Calculated properties

GFN1-xTB (tight binding) predicts that Cu2ZnCl4 [P-42m] (remark: doubtful) has a hole mass (harmonic mean over directions) of 5.536 m_e. EAM (force field) predicts that L12 Cu3Al [Pm-3m] has a volume of 13.3 Å³ per atom. DFT (LDA) gives MgMn2Se2Te [Imm2] (remark: not the ground state; doubtful: the gap is so narrow that the bands may be inverted) a hole mass (harmonic mean over directions) of 0.256 m_e. r2SCAN+D3(BJ) gives ordered Al0.75Ga0.25O [P1] (-2.4% strain applied along the [001] axis) a mean electronic relative permittivity of 3.869 and a long-wavelength refractive index (mean over directions) of 1.967.